DFT results

alpha-cristobalite SiO2 (101) surface carrying 4.9 × 10¹⁴ single silanols/cm², band of the rock of CH3 bonded to C (mixed with the skeletal bend at C bonded to three C and O; skeletal bend at Hf bonded to two Cl and three O; the 5th highest in wavenumber of 5 such; one mode per cell) at the reacting site after the step O-HfCl3* + tBuOH → O-HfCl2(OtBu)* + HCl (earlier: HfCl4 binds at O-H and loses Cl as HCl), A_cell = 1.6 nm² | DFT (PBEsol) (remark: not checked against measurements; the product may have lower forms; rough, from few k-points) | infrared intensity (per cell, summed over both in-plane directions): 1.9 km/mol